Calculated properties

BC3N (space group R3m), ion: Cu, by: interstitial, directions: 1 / a learned potential (on structures that it relaxed and DFT didn't) / ML-potential diffusion barrier for interstitial copper along the most favourable path 0.02 eV